First-principles data

Task: estimate the r2SCAN meta-GGA result for Ag₂HfF₆ (P2₁/c, no. 14).
Answer: ΔEf -2.7 eV per atom

Task: estimate the r²SCAN+rVV10 result for NbVSe₄ (P6̄m2, no. 187).
Answer: N_4d(EF) of Nb in states/(eV·Nb atom) 0.72, N_3d(EF) of V in states/(eV·V atom) 0.20 and N_4p(EF) of Se in states/(eV·Se atom) 0.061